[r2SCAN] rubidium samarium copper sulfide (RbSm₂CuS₄) (space group Cmcm): static k value = 14.0
[r2SCAN+rVV10] Sr₄OI₆ (space group P6₃mc), at T = 300 K: lattice heat conductivity = 0.60 W/m-K, lattice thermal conductivity without isotope scattering = 0.60 W/m-K, lattice thermal conductivity κ_L for 100 nm grains = 0.50 W/m-K, lattice thermal diffusivity = 0.52 mm²/s, C_V/V = 1.15 MJ/(m³ K), heat-capacity-weighted relative anharmonic linewidth (% of phonon frequency) = 3.4